## gas-phase dissociative ionization e⁻ + MoCl5(NHtBu) → MoCl4(NHtBu) + Cl⁺ + 2 e⁻
PBE0-D3(BJ)//ωB97X-D3(BJ) results
remark: not checked against measurements; the neutral has a lower form
reaction threshold energy from thermochemistry at 0 K: 14.18 eV

## YH⁺ + H + 2e⁻ channel in electron ionization of gaseous YH2
ωB97M-V//ωB97X-D3(BJ) results
remark: not checked against measurements
reaction threshold energy from thermochemistry at 0 K: 8.92 eV

## gas-phase ion-pair formation e⁻ + CH2FCH=CH2 → C2H3⁺ + CH2F⁻ + e⁻, parent molecule: 3-fluoropropene
PBE0-D3(BJ)//ωB97X-D3(BJ) results
remark: not checked against measurements
reaction threshold energy from thermochemistry at 0 K: 12.91 eV

## gas-phase dissociative electron attachment e⁻ + W(O)Me → WMe⁻ + O
CCSD(T)//ωB97X-D3(BJ) results
remark: not checked against measurements
reaction threshold energy from thermochemistry at 0 K: 6.40 eV

## the gas-phase dissociative ionization e⁻ + MoO2Cl(OMe) → MoO2(OMe) + Cl⁺ + 2 e⁻
r2SCAN-D4//ωB97X-D3(BJ) results
remark: not checked against measurements
reaction threshold energy from thermochemistry at 0 K: 17.49 eV

## process e⁻ + Ir(SiH3)(CO)2 → Ir(SiH3)(CO)⁻ + CO (DEA, gas phase)
r2SCAN-D4//ωB97X-D3(BJ) results
remark: not checked against measurements; includes a large, rough spin-orbit shift
reaction threshold energy from thermochemistry at 0 K: 0.28 eV

## the gas-phase dissociative electron attachment e⁻ + InH3(OH2) → InH2(OH2)⁻ (as loosely held pieces) + H
B2GP-PLYP-D3(BJ)//ωB97X-D3(BJ) results
remark: not checked against measurements
reaction threshold energy from thermochemistry at 0 K: 1.53 eV

## gas-phase ion-pair formation e⁻ + ZnCl(NEtMe) → Zn(NEtMe)⁺ + Cl⁻ + e⁻
r2SCAN-D4//ωB97X-D3(BJ) results
remark: not checked against measurements
reaction threshold energy from thermochemistry at 0 K: 8.07 eV

## the gas-phase dissociative electron attachment e⁻ + iPrOH → CH3CHOH⁻ + CH3, parent molecule: isopropanol
CCSD(T)//ωB97X-D3(BJ) results
remark: not checked against measurements
reaction threshold energy from thermochemistry at 0 K: 3.91 eV

## the gas-phase dissociative ionization e⁻ + In(EtCp)Me2 → InMe2⁺ + EtCp + 2 e⁻
B2GP-PLYP-D3(BJ)//ωB97X-D3(BJ) results
remark: not checked against measurements
reaction threshold energy from thermochemistry at 0 K: 8.46 eV

## the gas-phase dissociative ionization e⁻ + YCl3(CO) → YCl3⁺ + CO + 2 e⁻
r2SCAN-D4//ωB97X-D3(BJ) results
remark: not checked against measurements
reaction threshold energy from thermochemistry at 0 K: 10.96 eV

## gas-phase ion-pair dissociation e⁻ + MnOF2 → MnF2⁺ + O⁻ + e⁻
PBE0-D3(BJ)//ωB97X-D3(BJ) results
remark: not checked against measurements
reaction threshold energy from thermochemistry at 0 K: 12.24 eV

## gas-phase ion-pair formation e⁻ + ZnEt(iPr) → Zn(iPr)⁺ + C2H5⁻ + e⁻
ωB97M-V//ωB97X-D3(BJ) results
remark: not checked against measurements
reaction threshold energy from thermochemistry at 0 K: 9.74 eV

## gas-phase dissociative ionization e⁻ + TiCpF2 → TiCpF⁺ + F + 2 e⁻
r2SCAN-D4//ωB97X-D3(BJ) results
remark: not checked against measurements
reaction threshold energy from thermochemistry at 0 K: 12.69 eV

## the gas-phase ion-pair formation e⁻ + OMCTS → C7H21O4Si4⁺ (SMILES C[Si]1O[Si](C)(C)O[Si](C)(C)O[Si](C)(C)O1) + CH3⁻ + e⁻, parent molecule: octamethylcyclotetrasiloxane
ωB97M-V//ωB97X-D3(BJ) results
remark: not checked against measurements
reaction threshold energy from thermochemistry at 0 K: 9.55 eV

## gas-phase negative ion formation via e⁻ + ZrCl(NH2)3 → Zr(NH2)3 + Cl⁻
ωB97M-V//ωB97X-D3(BJ) results
remark: not checked against measurements
reaction threshold energy from thermochemistry at 0 K: 1.67 eV

## dissociative electron capture by AsH(CF3) in the gas phase giving AsH + CF3⁻
r2SCAN-D4//ωB97X-D3(BJ) results
remark: not checked against measurements
reaction threshold energy from thermochemistry at 0 K: 0.89 eV

## gas-phase dissociative ionization e⁻ + Sb(NMe2)3 → Sb(NMe2)2 + NMe2⁺ + 2 e⁻
B2GP-PLYP-D3(BJ)//ωB97X-D3(BJ) results
remark: not checked against measurements; a ground state's spin is unsure; the ion is taken intact, though it has a lower isomer
reaction threshold energy from thermochemistry at 0 K: 11.17 eV

## the gas-phase dissociative ionization e⁻ + SnCl(OH) → SnCl⁺ + OH + 2 e⁻
ωB97M-V//ωB97X-D3(BJ) results
remark: not checked against measurements
reaction threshold energy from thermochemistry at 0 K: 11.13 eV

## WH2⁺ (rearranged) + O + 2e⁻ channel in the electron ionization of gas-phase W(O)H2
PBE0-D3(BJ)//ωB97X-D3(BJ) results
remark: not checked against measurements
reaction threshold energy from thermochemistry at 0 K: 15.70 eV

## dissociative electron capture by CuF(OH) in the gas phase giving CuF + OH⁻
CCSD(T)//ωB97X-D3(BJ) results
remark: not checked against measurements
reaction threshold energy from thermochemistry at 0 K: 1.02 eV

## ionizing collision of an electron with a free RuClBr molecule producing RuCl + Br⁺ + 2e
PBE0-D3(BJ)//ωB97X-D3(BJ) results
remark: not checked against measurements; includes a large, rough spin-orbit shift
reaction threshold energy from thermochemistry at 0 K: 15.21 eV

## dissociative (e,2e) ionization of gas-phase SeO(OH) to OH⁺ and neutral SeO
B2GP-PLYP-D3(BJ)//ωB97X-D3(BJ) results
remark: not checked against measurements
reaction threshold energy from thermochemistry at 0 K: 15.41 eV

## gas-phase negative ion formation via e⁻ + HfFCl2 → HfFCl + Cl⁻
PBE0-D3(BJ)//ωB97X-D3(BJ) results
remark: not checked against measurements
reaction threshold energy from thermochemistry at 0 K: 1.74 eV

## the gas-phase ion-pair formation e⁻ + NEt3 → CH3CH2N(CH2)CH2CH3⁺ + CH3⁻ + e⁻, parent molecule: triethylamine
CCSD(T)//ωB97X-D3(BJ) results
remark: not checked against measurements
reaction threshold energy from thermochemistry at 0 K: 8.54 eV

## gas-phase ion-pair dissociation e⁻ + SiCl2(PH3) → SiCl(PH3)⁺ + Cl⁻ + e⁻
CCSD(T)//ωB97X-D3(BJ) results
remark: not checked against measurements
reaction threshold energy from thermochemistry at 0 K: 7.17 eV

## gas-phase dissociative ionization e⁻ + BMe(OiPr) → BMe + OiPr⁺ (rearranged) + 2 e⁻
r2SCAN-D4//ωB97X-D3(BJ) results
remark: not checked against measurements
reaction threshold energy from thermochemistry at 0 K: 10.65 eV

## gas-phase dissociative ionization e⁻ + VO(OMe) → VO + OCH3⁺ (rearranged) + 2 e⁻
r2SCAN-D4//ωB97X-D3(BJ) results
remark: not checked against measurements
reaction threshold energy from thermochemistry at 0 K: 11.11 eV

## TaCl2⁺ + Cl + 2e⁻ channel in electron ionization of gaseous TaCl3
CCSD(T)//ωB97X-D3(BJ) results
remark: not checked against measurements; a ground state's spin is unsure
reaction threshold energy from thermochemistry at 0 K: 12.61 eV

## the gas-phase dissociative ionization e⁻ + BMe2F → BMeF⁺ + CH3 + 2 e⁻
PBE0-D3(BJ)//ωB97X-D3(BJ) results
remark: not checked against measurements
reaction threshold energy from thermochemistry at 0 K: 11.40 eV

## MnOCl⁻ formation by electron attachment to gas-phase MnOCl2 with loss of a neutral chlorine atom
B2GP-PLYP-D3(BJ)//ωB97X-D3(BJ) results
remark: not checked against measurements; the double hybrid and the other functionals disagree; spin-contaminated
reaction threshold energy from thermochemistry at 0 K: -0.53 eV

## gas-phase dissociative electron attachment e⁻ + BMe2(NH2) → BMe2⁻ + NH2
PBE0-D3(BJ)//ωB97X-D3(BJ) results
remark: not checked against measurements
reaction threshold energy from thermochemistry at 0 K: 5.78 eV